Within r2SCAN on HSE06 geometries, rhenium incorporated on the aluminum sublattice in 2H-AlN (charge -1, spin 5/2, about C3v symmetry, nucleus: Al with 4 N at 1.85 to 1.90 Å, 3.22 Å from the atom with the most spin, mean of 3 alike) is found to have a ²⁷Al CQ of -2.35 MHz and a ∫(ρ↑ − ρ↓) dV over the atom's Voronoi cell of 0.018 electrons.

Within r2SCAN on HSE06 geometries, C on Al's site next to Ca on Al's site in alpha-Al2O3 (R-3c) (charge +1, spin 1/2, about C1 symmetry, nucleus: Al with 6 O at 1.83 to 1.97 Å, 1.83 Å from the atom with the most spin) (remark: a lower, rearranged state exists) is found to have a ²⁷Al CQ of -6.09 MHz and a ∫(ρ↑ − ρ↓) dV over the atom's Voronoi cell of -0.006 electrons.